First-principles data

According to PBEsol+D3, zinc metasilicate (Imm2) ((010) biaxial strain, ε∥ = +2%, ε⊥ = 0) has a hole effective mass (harmonic mean over directions) of 0.939 m_0.
According to TASK, selenium(II) iodide (P42/mnm) has a hole effective mass (harmonic mean over directions) of 1.432 m_0.
According to DFT (PBE), barium monoferrite (BaFe2S4) (I4/m) (+2.4% biaxial strain in the (001) plane) has a hole effective mass (harmonic mean over directions) of 1.978 m_0, a maximum spin magnetic moment on a single atom of 2.631 μ_B, an E_strain of 4.771 meV/atom and an average in-plane stress (tensile positive) of 1.503 GPa.
At the r2SCAN meta-GGA level, a 2D sheet of ordered W0.25Mo0.75O3 (-1% in-plane biaxial strain) shows a hole effective mass (harmonic mean over directions) of 1.155 m_0, an E_strain of 1.903 meV/atom and a mean normal membrane stress (tension positive) of -2.262 N/m.